| compound | space group | case | theory | remark | result | observed |
|---|---|---|---|---|---|---|
| added Ru atom in a-Ga₂O₃ | - | net charge -1, Fermi energy at midgap, cell average over ground-state sites | r²SCAN+rVV10 on r²SCAN geometries | not checked against measurements; a learned potential made the glass; charge or spin leaves the guest in some cells | formation energy in the Ru-rich limit (bulk Ru reference) 3.97 eV; insertion energy relative to an isolated Ru atom -2.70 eV | - |
| InGaZnO₄ in a low-density amorphous state at 5.53 g/cm³ | - | O atom (bonded to 3 Ga; 2.87 Å from the defect) at an O vacancy (charge +2; the missing O was bonded to 1 In and 2 Ga; nearest metals In at 2.3 Å, Ga at 2.5 Å, Zn at 2.9 Å, Ga at 3.1 Å and Ga at 3.5 Å) | r²SCAN | such values missed their lab check; a learned potential made the glass | electric quadrupole coupling constant C_Q of the O-17 nucleus 4.59 MHz; quadrupolar asymmetry parameter ηQ 0.30 | - |
| NiSi | Pnma | (101) surface, outer planes as cut: Ni/Ni/Si/Si at depths of 0.0/0.1/0.2/0.8 Å, axes: 5.2 × 3.4 × 5.6 Å | r²SCAN+rVV10//rev-vdW-DF2 | not checked against measurements | workfunction 4.85 eV | NiSi (Pnma): work function 4.7 eV |
| Pd on W's site in amorphous W2N | - | mean over sites | r²SCAN | a learned potential made the glass | electrons lost by Pd according to Bader charge analysis -0.72 e; Bader volume of Pd 16.7 Å3; local magnetic moment of Pd 0.0 μB; nearest-neighbor distance of Pd 2.46 angstrom | - |
| gas-phase ligand exchange between SiH₂Cl₂ and AlCl₃ to form SiHCl₃ and AlHCl₂ | - | - | ωB97X-D3(BJ) | - | r(Si–Cl) for the bond formed in the first product 2.03 angstrom; Mayer bond order (MBO) of the newly formed Si–Cl bond in the first product 1.22; Hirshfeld partial charge on the Si atom of the first product 0.35 e; d(Al–H) of the new bond in the second product 1.56 angstrom; Al–H Mayer bond order in the second product (new bond) 0.96; Hirshfeld partial charge q(Al) in the second product 0.54 e | - |
| dissociation of GeFCl into GeCl and F in the gas phase | - | - | PBE0-D3(BJ)//ωB97X-D3(BJ) | not checked against measurements | bond strength (BDE, 0 K) 5.30 eV | - |
| a free-standing (100) film of 8 cation layers cut from anatase (I41/amd) TiO2 | - | 2×1 cell, with 2 H2O taken up on each face per 72 Å² cell | r²SCAN+rVV10 | not checked against measurements | average Bader charge per cation in cation layer 1 from each surface, both sides averaged 2.33 e; average Bader charge per cation in cation layer 2 from each surface, both sides averaged 2.35 e; average Bader charge per cation in cation layer 3 from each surface, both sides averaged 2.36 e; average Bader charge per cation in cation layer 4 from each surface, both sides averaged 2.36 e | - |
| polar o-Hf₀.₅Zr₀.₅O₂ with 12.5% of the cations replaced by Ga and 3.12% of the O sites left vacant as compensation | - | fully relaxed (zero stress), one Hf₁₄Zr₁₄Ga₄O₆₂ SQS realization, single ferroelectric domain, Voigt axes 1 ∥ long lattice vector and 3 ∥ P counted from fluorite | r²SCAN | not checked against measurements; the polar phase is strongly distorted | 33 component of the piezoelectric stress tensor e -1.33 C/m2; 31 component of the piezoelectric stress tensor e -1.67 C/m2; 32 component of the piezoelectric stress tensor e -1.55 C/m2; 15 component of the piezoelectric stress tensor e -0.18 C/m2; 24 component of the piezoelectric stress tensor e 0.56 C/m2 | - |
| polar dissociation of an isolated ReOF₅ molecule to ReOF₄⁺ and F⁻ by electron impact | - | - | PBE0-D3(BJ)//ωB97X-D3(BJ) | not checked against measurements | thermodynamic threshold energy at 0 K 9.92 eV | - |
| amorphous ternary oxide containing indium and zinc in a mole ratio of 1 to 3 | - | O atom (bonded to 1 In and 2 Zn; 3.86 Å from the defect) at interstitial H (charge -1; as a hydroxyl; nearest metals Zn at 2.2 Å, Zn at 2.4 Å, Zn at 2.4 Å, In at 2.6 Å and Zn at 2.7 Å) | r²SCAN | such values missed their lab check; a learned potential made the glass; it may ionize in a larger cell; metals trap two of the electrons, and in HSE06 such forms are almost never as stable as charge +1; includes a lasting rearrangement of the glass | electric quadrupole coupling constant C_Q of the O-17 nucleus 2.85 MHz; quadrupolar asymmetry parameter ηQ 0.60 | - |
| monoclinic HfO2 | P21/c | C on O's site next to Si on Hf's site, charge +3, spin 1/2, on the O site with 3 Hf at a mean 2.08 Å, about C1 symmetry, nucleus: O with 1 C at 1.33 Å and 2 Hf at 2.11 to 2.32 Å, 1.33 Å from the atom with the most spin | r²SCAN on HSE06 geometries | in a test radical the isotropic part was over 25% off the all-electron value | ¹⁷O A_iso -26.1 MHz; uniaxial hyperfine constant b of the oxygen-17 nucleus (A∥ = a + 2b) -20.7 MHz | - |
| TiSi | Pnma | free-standing 0.56 nm diameter [010] nanowire, 6 atoms per repeat, as Ti3Si3 | r²SCAN | magnetic here, unlike the bulk, perhaps spuriously | DOS at EF 0.496 states/(eV atom) | - |